Simulation summary

| compound | symmetry | case | theory | remark | surface energy [J/m^2] |
|---|---|---|---|---|---|
| BrCl5Cs2Os | I4mm, #107 | (100)-oriented surface, film thickness 3.6 Å | PBEsol | - | 0.13 |
| Ag2SrTe2 | I4/mmm, #139 | (100)-oriented surface, film thickness 6.3 Å | HISS | doubtful: it includes the strain energy of another functional's geometry | 0.75 |
| L12 MnPt3 | Pm-3m | (311) surface, 5.8 Å film | r2SCAN | doubtful: it includes the strain energy of another functional's geometry | 2.12 |
| AcBr2I | Cmcm, #63 | (001)-oriented surface, film thickness 9.5 Å | HSE06 | - | 0.11 |
| Bi2PdY | P4/nmm, #129 | (100)-oriented surface, film thickness 9.2 Å | PET-OMAD-S (machine-learned potential) | - | 0.78 |
| AgF4La | P4/mmm, #123 | (101)-oriented surface, film thickness 9.9 Å | r2SCAN | - | 0.43 |
| AlMg3Sr4 | P4/mmm, #123 | (110)-oriented surface, film thickness 11.4 Å | r2SCAN | - | 0.55 |
| AsHgSbSr2 | Cmc2_1, #36 | (110)-oriented surface, film thickness 8.8 Å | HSE06 | - | 0.69 |
| CaIr2In7 | I4/mmm | (100) surface, 9.1 Å film | r2SCAN+SOC | doubtful: it includes the strain energy of another functional's geometry | 0.89 |
| MgTe3Zn2 | C222_1, #20 | (110)-oriented surface, film thickness 17.7 Å | r2SCAN | - | 0.46 |
| IrPt8 | I4/mmm, #139 | (001)-oriented surface, film thickness 3.9 Å | optPBE-vdW | doubtful: it includes the strain energy of another functional's geometry | 2.00 |
| HfZrN2O | I4mm | (100) surface, 6.0 Å film | HSE06 | - | 1.19 |
| AuB2Zr2 | Cmmm, #65 | (110)-oriented surface, film thickness 9.1 Å | r2SCAN | - | 2.58 |
| GeLaRu | P4/nmm, #129 | (100)-oriented surface, film thickness 4.3 Å | PET-OMat-S (machine-learned potential) | - | 1.06 |
| AlCo3Zr2 | P6_3/mmc, #194 | (10-10)-oriented surface, film thickness 13.1 Å | HSE06 | doubtful: it includes the strain energy of another functional's geometry | 2.43 |
| CuGa4Pt | P4/mmm, #123 | (101)-oriented surface, film thickness 13.5 Å | WC | doubtful: it includes the strain energy of another functional's geometry | 1.11 |
| CsMo3Te3 | P6_3/m, #176 | (10-10)-oriented surface, film thickness 8.7 Å | revTPSS | doubtful: it includes the strain energy of another functional's geometry | 0.12 |
| L21 AlCu2Sc | - | (110)-oriented surface, film thickness 8.7 Å | PBEsol | - | 1.66 |
| BeLiN | P2_1/c, #14 | (001)-oriented surface, film thickness 11.8 Å | PBEsol | - | 2.60 |
| Ga3N2P | Imm2, #44 | (100)-oriented surface, film thickness 6.8 Å | r2SCAN | - | 1.09 |
| Ta8Ni | I4/mmm | (100) surface, 9.5 Å film | SevenNet-l3i5 (machine-learned potential) | - | 2.29 |
| CaCuLaTe3 | P2_1/m, #11 | (001)-oriented surface, film thickness 9.6 Å | LDA+U | doubtful: it includes the strain energy of another functional's geometry | 0.35 |
| BaRh2Sb | R-3m, #166 | (10-10)-oriented surface, film thickness 3.9 Å | r2SCAN+rVV10 | - | 1.26 |
| Ca2Cu3 | P-3m1, #164 | (11-20)-oriented surface, film thickness 8.2 Å | r2SCAN+rVV10 | - | 1.02 |